First-principles data

Formula & Symmetry & System & Method & Remark & E_vac − E_VBM [eV] & experiment \\
\hline
Pb3SeTe2 & P-3m1 & (10-10) surface, 3.9 Å film & HSE06@PBE & - & 4.5 & - \\
ordered W0.5Mo0.5S2 & No. 12 & two-dimensional crystal, N = 2 layers & DFT-PBE & - & 5.4 & - \\
tungsten molybdenum sulfide WMo2S6 & No. 8 & two-dimensional crystal, 1-layer-thick film & DFT (LDA) & - & 6.1 & - \\
CuBiSCl2(100) & No. 63 & 6.0 Å slab & DFT-PBE & - & 5.9 & - \\
diamond-cubic Ge(111) & No. 227 & 16.6 Å film with H-terminated surfaces & DFT-PBE & - & 4.4 & - \\
BaGeF6(11-20) & No. 166 & 3.7 Å slab & PBE+D3 & - & 8.7 & - \\
In3PAs2(010) & No. 44 & 12.7 Å slab & hybrid DFT (HSE06) & - & 5.3 & - \\
cristobalite-like GeSe2(110) & No. 122 & 10.2 Å slab & DFT-PBEsol & - & 6.1 & - \\
ordered InTe0.5Se0.5 & No. 186 & two-dimensional crystal, N = 2 layers & hybrid DFT (HSE06) & doubtful & 5.5 & - \\
C(111) & No. 227 & 12.3 Å film with H-terminated surfaces & rSCAN & - & 3.6 & - \\
yttrium scandium indium nitride YScInN3 & No. 156 & (11-20) surface, 5.0 Å slab & DFT (r2SCAN) & - & 3.6 & - \\
SnGeSeTe(11-20) & No. 160 & 4.2 Å slab & DFT-PBE & - & 4.9 & - \\
BiSb3Se6 & Cm & sheet, 1 layer & HSE06@PBE & - & 5.8 & - \\
titanium oxide TiO2 & No. 62 & (010) surface, 7.5 Å slab & hybrid DFT (HSE06) & - & 8.8 & TiO2 (anatase, I41/amd): ionisation energy 7.3 eV (valence band maximum relative to vacuum) \\
tin hydride Sn3H & - & two-dimensional crystal, F substituted for the outermost H atoms & DFT (r2SCAN) & doubtful: the k-points may have missed a band edge, or a crossing of bands & 7.0 & - \\
griceite (LiF) & - & (110) surface, 10.1 Å slab & DFT (r2SCAN) & - & 7.6 & LiF (Fm-3m): ionisation energy 12 eV (photoemission threshold, Eg + Ea) \\